Calculated properties

cubic MnSb2 (manganese diantimonide) in Pa-3, (111) face, 7.5 Å film; vdW-DF-cx; net magnetic moment μ: 1.01 μB/atom
Rh3NiGa2 in P-3m1, (11-20) surface, 8.4 Å film; GGA-PBEsol; net magnetic moment μ: 0.11 μB/atom
trigonal U2SbN2 in P-3m1; HSE; net magnetic moment μ: 0.61 μB/atom
K2NiF4-type Sr2VO4 (100) surface, 9.4 Å film; r²SCAN; net magnetic moment μ: 0.14 μB/atom